First-principles data

Crystal  Symmetry  Case  Method  Remark  Defect formation enthalpy ΔH$_f$ [eV]
ordered In$_{0.5}$Al$_{0.5}$Se  R3m, rhombohedral  neutral $\mathrm{Se_{Al}}$ center, 28-atom supercell, referenced to the pure elements  HSE06 hybrid DFT  doubtful: it includes the strain energy of another functional's geometry  3.96